When a full inhibitor layer of CF3COOH (bound by CF3COOH → C2O2F3* + ½ H2) on bare Ru(0001) (1.57 nm² cell, 6.3 molecules per nm²) is calculated with r2SCAN+rVV10, the mean length of the O-Ru bonds to the surface is 2.09 Å, the mean Bader charge of a molecule's largest adsorbed fragment is -0.59 e and the change in the cell's dipole moment from the uninhibited surface (positive if its positive end points outward) is -0.93 e Å.